Calculated properties

| formula | space group | theory | remark | enthalpy of formation [eV per atom] |
|---|---|---|---|---|
| Nb₂CrFe₃ | P6₃/mmc, no. 194 | r2SCAN meta-GGA | doubtful | 0.04 |